Formula, Symmetry, Case, Method, Result
Sn2TeS, Pmc21, -, r²SCAN+rVV10, net magnetic moment 0.00 μB/atom
KNaNbOF5, Pna21, (001) surface, r2SCAN, surface energy 0.33 J/m2